When a vacancy of O at the 180° domain wall on (100) in polar orthorhombic (Pca21) Hf0.5Zr0.5O2 (with the tetragonal pattern kept and the polar layers in register, cations ordered in planes that alternate along c, charge +2, defect at (0.25, 0.75, 0.25) of the non-polar parent's cell, 3-fold O site, one defect per 51 Å² of wall, wall moving with oxygen staying in its cation tetrahedron) is calculated with PBEsol on r2SCAN+rVV10 geometries (remark: not checked against measurements; depends on the cell's width), the total barrier to moving the same area of domain wall with no defect present is 0.294 eV.

When Al substituting for Hf paired with an O vacancy at the 180° domain wall on (010) in polar orthorhombic (Pca2₁) Hf0.5Zr0.5O2 (with the tetragonal pattern kept and the polar layers in register, cations ordered in planes that alternate along c, charge +1, defect at (0, 0, 0) and (-0.25, -0.25, 0.25) of the non-polar parent's cell, 3-fold O site, one defect per 53 Å² of wall, wall moving with oxygen staying in its cation tetrahedron) is calculated with LDA on r2SCAN+rVV10 geometries (remark: not checked against measurements), the total barrier to moving the same area of domain wall with no defect present is 0.080 eV.

We ran r2SCAN on r2SCAN+rVV10 geometries on Ce substituting for Hf at the 180° domain wall on (100) in ferroelectric orthorhombic (Pca2_1) Hf0.5Zr0.5O2 (with the tetragonal pattern reversed and the polar layers in register, cations ordered in planes that alternate along c, charge 0, defect at (0, 0, 0) of the non-polar parent's cell, one defect per 51 Å² of wall, wall moving with oxygen crossing the cation plane) (remark: not checked against measurements) and found that its total barrier to moving the same area of domain wall with no defect present is 0.105 eV.

When Al in place of Hf paired with a vacancy of O at the 180° domain wall on (010) in polar orthorhombic (Pca21) HfO2 (with the tetragonal pattern reversed and the polar layers in register, which is locally Pbca, charge +1, defect at (0, 0, 0) and (0.25, -0.25, -0.25) of the non-polar parent's cell, 3-fold O site, one defect per 53 Å² of wall, wall moving with oxygen staying in its cation tetrahedron) is calculated with r2SCAN on r2SCAN+rVV10 geometries (remark: not checked against measurements), the total barrier to moving the same area of domain wall with no defect present is 2.063 eV.

We ran r2SCAN+rVV10 on La substituting for Hf at the 180° domain wall on (010) in ferroelectric orthorhombic (Pca2_1) Hf0.5Zr0.5O2 (with the tetragonal pattern kept and the polar layers in register, cations ordered in planes that alternate along c, at +1% biaxial strain across the polar axis, charge -1, defect at (0, 0, 0) of the non-polar parent's cell, one defect per 53 Å² of wall, wall moving with oxygen staying in its cation tetrahedron) (remark: not checked against measurements) and found that its total barrier to moving the same area of domain wall with no defect present is 0.187 eV.

When Y in place of Hf paired with a vacancy of O at the 180° domain wall on (010) in polar orthorhombic (Pca21) HfO2 (with the tetragonal pattern kept and the polar layers in register, charge +1, defect at (0, 0, 0) and (0.25, -0.25, -0.25) of the non-polar parent's cell, 3-fold O site, one defect per 53 Å² of wall, wall moving with oxygen staying in its cation tetrahedron) is calculated with HSE06 on r2SCAN+rVV10 geometries (remark: not checked against measurements), the total barrier to moving the same area of domain wall with no defect present is 0.254 eV.

When Ge_Ga at the 180° (10-10) domain wall in wurtzite GaN (the zigzag inversion boundary IDB*, charge +1, one defect per 99 Å² of wall, wall moving held flat) is calculated with r2SCAN on r2SCAN+rVV10 geometries (remark: not checked against measurements), the total barrier to moving the same area of domain wall with no defect present is 3.418 eV.

We ran LDA on r2SCAN+rVV10 geometries on C in place of N at the 180° domain wall on (10-10) in wurtzite AlN (the zigzag inversion boundary IDB*, at +2% biaxial strain across the polar axis, charge -1, one defect per 93 Å² of wall, wall moving held flat) (remark: not checked against measurements) and found that its total barrier to moving the same area of domain wall with no defect present is 2.367 eV.

We ran HSE06 on r2SCAN+rVV10 geometries on Sr substituting for Hf at the 180° domain wall on (010) in ferroelectric orthorhombic (Pca2_1) Hf0.5Zr0.5O2 (with the tetragonal pattern reversed and the polar layers in register, which is locally Pbca, cations ordered in planes that alternate along c, charge -2, defect at (0, 0, 0) of the non-polar parent's cell, one defect per 53 Å² of wall, wall moving with oxygen crossing the cation plane) (remark: not checked against measurements) and found that its total barrier to moving the same area of domain wall with no defect present is 0.849 eV.

When a head-to-tail 90° (101) domain wall in tetragonal PbTiO3 containing a substitutional Na_Pb defect (charge -1, defect at (0, 0, 0) of the non-polar parent's cell, one defect per 89 Å² of wall) is calculated with PBEsol on r2SCAN+rVV10 geometries (remark: not checked against measurements; a lower bound), the total barrier to moving the same area of domain wall with no defect present is 0.047 eV.

When Y substituting for Hf paired with an O vacancy at the 180° domain wall on (100) in polar orthorhombic (Pca2₁) Hf0.5Zr0.5O2 (with the tetragonal pattern kept and the polar layers in register, cations ordered in planes that alternate along c, charge +1, defect at (0, 0, 0) and (0.25, -0.25, 0.25) of the non-polar parent's cell, 3-fold O site, one defect per 51 Å² of wall, wall moving with oxygen staying in its cation tetrahedron) is calculated with LDA on r2SCAN+rVV10 geometries (remark: not checked against measurements; depends on the cell's width), the total barrier to moving the same area of domain wall with no defect present is 0.293 eV.

When Mg_Al at the 180° (21-30) domain wall in wurtzite AlN (an IDB* with a kink every 2½ cells, whose step moves those kinks, at +2% biaxial strain across the polar axis, charge -1, one defect per 82 Å² of wall) is calculated with LDA on r2SCAN+rVV10 geometries (remark: not checked against measurements), the total barrier to moving the same area of domain wall with no defect present is 0.779 eV.

We ran HSE06 on r2SCAN+rVV10 geometries on N substituting for O at the 180° domain wall on (010) in ferroelectric orthorhombic (Pca2_1) Hf0.5Zr0.5O2 (with the tetragonal pattern kept and the polar layers in register, cations ordered in planes that alternate along c, charge -1, defect at (0.25, 0.75, 0.25) of the non-polar parent's cell, 3-fold O site, one defect per 53 Å² of wall, wall moving with oxygen staying in its cation tetrahedron) (remark: not checked against measurements) and found that its total barrier to moving the same area of domain wall with no defect present is 0.145 eV.

When Hf in place of Al at the 180° domain wall on (21-30) in wurtzite AlN (an IDB* with a kink every 2½ cells, whose step moves those kinks, charge +1, one defect per 82 Å² of wall) is calculated with LDA on r2SCAN+rVV10 geometries (remark: not checked against measurements), the total barrier to moving the same area of domain wall with no defect present is 0.976 eV.

We ran r2SCAN+rVV10 on V_O point defect at the 180° DW on (010) in o-ZrO2 (Pca2_1) (with the tetragonal pattern reversed and the polar layers in register, which is locally Pbca, charge +2, defect at (0.25, 0.25, 0.25) of the non-polar parent's cell, 4-fold O site, one defect per 54 Å² of wall, wall moving with oxygen crossing the cation plane) (remark: not checked against measurements) and found that its total barrier to moving the same area of domain wall with no defect present is 0.656 eV.

When an O-site vacancy defect within a 180° ferroelectric domain wall lying in the (100) plane of tetragonal BaTiO3 (with a and b clamped to SrTiO3, charge +2, defect at (0.5, 0.5, 0) of the non-polar parent's cell, one defect per 65 Å² of wall, wall moving held flat) is calculated with r2SCAN+rVV10 (remark: not checked against measurements), the total barrier to moving the same area of domain wall with no defect present is 0.296 eV.